crystal & space group & theory & result \\
\hline
Mg3PuN4 & P2/c & r²SCAN & nearest neighbours (Pu–N) 2.09 Å; nearest neighbours (Mg–N) 2.19 Å \\
AgMn3I8 & C2/m & r2SCAN+U+rVV10 & nearest neighbours (Mn–I) 2.90 Å; nearest neighbours (Ag–I) 2.93 Å \\
BaAl$_2$Te$_4$ & Cccm & r2SCAN+rVV10 & nearest neighbours (Al–Te) 2.62 Å; nearest neighbours (Ba–Te) 3.59 Å \\
CsCuIn$_2$Br$_8$ & R$\bar{3}$ & r2SCAN+rVV10 & nearest neighbours (In–Br) 2.53 Å; nearest neighbours (Cu–Br) 2.65 Å; nearest neighbours (Cs–Br) 3.91 Å \\
Sr$_4$N$_2$Te & Cmcm & r2SCAN+rVV10 & nearest neighbours (Sr–N) 2.53 Å; nearest neighbours (Sr–Te) 3.19 Å \\
La$_5$Co$_2$In & Immm & r²SCAN & nearest neighbours (La–Co) 2.78 Å; nearest neighbours (La–In) 3.55 Å \\
AgPb(BF4)F2 & P1 & r2SCAN+rVV10 & nearest neighbours (B–F) 1.39 Å; nearest neighbours (Ag–F) 2.22 Å; nearest neighbours (Pb–F) 2.33 Å \\
BaLaRu$_2$Ge$_2$ & P4mm & r²SCAN & nearest neighbours (Ru–Ge) 2.50 Å; nearest neighbours (La–Ru) 3.00 Å; nearest neighbours (Ba–Ge) 3.39 Å \\
Fe4Pt5Cu & P4/mmm & r²SCAN & nearest neighbours (Fe–Pt) 2.65 Å; nearest neighbours (Pt–Cu) 2.66 Å \\
SrRh$_2$Sn$_4$ & Pnma & r²SCAN & nearest neighbours (Rh–Sn) 2.71 Å; nearest neighbours (Sr–Sn) 3.20 Å \\
Fr$_2$ZnF$_5$ & P4/mmm & r²SCAN & nearest neighbours (Zn–F) 1.88 Å; nearest neighbours (Fr–F) 3.17 Å \\
Nd$_2$RuOsP$_2$O$_2$ & P$\bar{4}$m2 & r²SCAN & nearest neighbours (Nd–O) 2.33 Å; nearest neighbours (Os–P) 2.33 Å; nearest neighbours (Ru–P) 2.33 Å \\